Compound, Case, Method, Remark, "avg. reaction energy, zero to current coverage [eV]", Mean energy of reaction for raising the coverage from 1.2 per nm² to this value [eV]
Br/Al(111) with 3.6 Br atoms nm⁻² adsorbed on the originally clean surface, "reaction 1/2 Br2(g) → Br(surface), surface area of 0.83 nm² per cell", RPBE//r2SCAN+rVV10, r2SCAN+rVV10 missed its lab check, -1.42, -1.37